Simulation summary

Compound  Space group  Functional  Average imaginary part of the interband relative permittivity (800–2500 nm)
Ta3VRu2  P4/mmm  r2SCAN  45
VWFe  P4/nmm  r2SCAN  34
WPd6Zn  P4/mmm  r2SCAN  51
Sc4AuZnC2  P-6m2  r2SCAN  25
CrPt2Sn4  R-3m  r2SCAN  32
YC2  C2/m  r2SCAN  21
Mg2Pd9Bi  P4/mmm  r2SCAN  46
ε-Cu3Sn  Pmmn  r2SCAN  17
Mg2NiCu4Zn  P4/mmm  r2SCAN  33
Pd3CuS  P21  r2SCAN  43
ScZr5Ru4  P4/mmm  r2SCAN  39
Ni3Cu  P-6m2  r2SCAN  55